Calculations on In2Mn2N3Cl3 [P-6m2] (with the lattice vectors of Y2Mn2N3Cl3) with DFT-r2SCAN yield an average DOS within approximately ±0.2 eV of the Fermi level of 0.149 states/eV per atom, a spin polarization P close to the Fermi level of 8.23 % and a highest spin moment of any atom of 3.942 Bohr magnetons.